According to DFT-r2SCAN, HfZrPd2Cu2In2 [P-4m2] has a density of 10.26 g/cm³, a mean distance to the nearest neighbour of 2.794 Å, a mean distance from Zr to its 8 nearest neighbours of 2.825 Å and a mean distance from Hf to its 8 nearest neighbours of 2.784 Å.

At the DFT-PBEsol level, a (001) thin film of TaNb11 (about 15 Å thick, with Ti for the outermost Nb) shows a mean distance to the nearest neighbour of 2.779 Å, a height between the outermost atoms of 12.81 Å and a distance from a replaced site to the nearest atom of the rest of the film of 2.725 Å.

According to r2SCAN+D3(BJ), Sn3PtS8 [P-3m1] has a density of 5.115 g/cm³, a mean distance to the nearest neighbour of 2.470 Å, a lattice constant a of 7.259 Å, a lattice constant c of 5.746 Å, a mean distance from Sn to its 6 nearest neighbours of 2.564 Å and a mean distance from Pt to its 6 nearest neighbours of 2.401 Å.

According to LAK, La3YBi4 [Cmmm] has a density of states within about 0.4 eV of the Fermi level of 0.139 states/eV per atom.